First-principles data

PBEsol gives the (10-10) surface of YNiIn in P-62m (19.1 Å film) a work function of 3.33 eV.
v2-sregTM predicts that a (001) slab of CaAg4P2 in P42/mnm, #136 (8.2 Å film) (remark: doubtful) has a work function of 4.74 eV.